Simulation summary

| crystal | symmetry | system | lab value | functional | remark | result |
|---|---|---|---|---|---|---|
| (0 0 1)-oriented ordered Hf₀.₅Ti₀.₅O₂ surface | C2/m | thickness t = 6.5 Å | - | PBE | - | VBM depth below vacuum 6.65 eV |
| InAlS3 | R-3 | - | - | SCAN | doubtful: it includes the strain energy of another functional's geometry | E_form -0.99 eV per atom |
| (0 1 0)-oriented WRuP₂ surface | Pmn2₁ | thickness t = 5.8 Å | - | PBEsol | - | work function 4.71 eV |
| B2NAs | P-4m2 | neutral B vacancy, 32-atom cell, from the pure elements | - | PBE | - | defect formation enthalpy ΔH_f -1.20 eV |
| pyrite-type PdSb₂ | - | - | - | AM05 | - | density of states within about 0.4 eV of the Fermi energy 0.342 states/eV per atom |
| C15 YFe₂ | Fd3̄m | - | ordered moment = 1.77 μB (cubic, for Fe, from net magnetization and neutron Y moment) | PBE | - | density of states within about 0.4 eV of the Fermi energy 0.975 states/eV per atom; DOS spin polarization near E_F -23.74 %; largest on-site spin moment 1.930 Bohr magnetons |
| layered hexagonal AlN | P63/mmc | (11-20) surface, 16.5 Å film | bulk AlN (phase not stated): band gap = 6.28 eV (5 K, direct, optical absorption) | HSE06@PBE | - | calculated bandgap energy 3.19 eV |
| LaLuAl₂O₆ | Imm2 | - | - | MACE-MPA-0 (machine-learned potential) | - | cell volume per atom 10.7 Å³ per atom |
| Fe₂Ni | - | (101̄0)-cut slab, parent-cubic {211} orientation, with a thickness of about 10 Å | - | PBE | - | density of states within about 0.2 eV of the Fermi energy 1.163 states/eV per atom; DOS spin polarization near E_F -23.69 %; largest on-site spin moment 2.662 Bohr magnetons |
| InSn | C2/m | - | - | PBEsol | - | a-axis lattice constant 5.787 Å; unit-cell edge length b 3.313 Å; c lattice constant 5.762 Å; ρ_calc 7.501 g cm⁻³; mean NN distance 3.286 Å; conventional unit cell angle β 110.6 ° |
| Mn2SeTe | P4mm | sheet, 2 layers | - | rev-vdW-DF2 | - | magnetization M 0.71 μB per atom |
| HgSiN2 | P3m1 | (11-20) surface, 6.3 Å film | - | r²SCAN | doubtful: the cells may differ in a second way, such as a distortion that only some of them made, so their differences needn't come from the stated change | VBM depth below vacuum 5.68 eV |
| Ge₅Si₇ | Cm | - | - | PET-OMat-S (machine-learned potential) | - | E_form 0.02 eV per atom |
| (112̄0)-oriented Al₃As₂Sb surface | P3m1 | thickness t = 6.2 Å | - | HSE06@PBE | - | VBM depth below vacuum 5.48 eV |
| CsSi | Cmcm | point defect Nᵢ⁰, simulation box of 36 atoms | - | PBEsol | - | largest displacement of a host atom 0.301 Å |
| TiPt₂Te₂Se₄ | - | 2D form | - | PBE | doubtful | VBM depth below vacuum 4.64 eV |